compound, case, method, clamped-ion term e33^(0) [C/m2], internal-strain part of the piezoelectric stress constant e33 [C/m2], unrelaxed-ion elastic constant C33 [GPa]
yttrium-doped wurtzite Ga0.75Sc0.25N (2.08% of cation sites), "stress-free, one quasi-random Ga35Sc12YN48 cell, single domain", r²SCAN+rVV10, -0.88, 2.48, 375
wurtzite Al0.67Sc0.33N with Ca on 8.33% of the cation sites and Si on 8.33% of the cation sites, "stress-free, one quasi-random Al24Sc16Si4Ca4N48 cell, single domain", r²SCAN+rVV10, -0.52, 2.95, 356